Computed values

Calculations on the lutetium aluminum oxide LuAlO3 (Imma) (+1.5% shear, axes [100] and [010]) with PBEsol yield a hole mass (harmonic mean over directions) of 1.096 m_e, an energy relative to the unstrained cell of 0.637 meV/atom and a shear stress of 1.349 GPa.
Calculations on InGaAl2O6 (R3) with r2SCAN (remark: doubtful) yield a hole mass (harmonic mean over directions) of 1.652 m_e.